Task: estimate the HSE06+D3(BJ) result for V_O near the a-Al2O3/1L-MoS2 interface (3-coordinated site (all Al) in amorphous Al2O3, 3.7 Å away from interface 1) (remark: one site in one model; this method missed its lab check).
Answer: A_iso(27Al) of the atom with the highest spin population, q = +1 471.6 MHz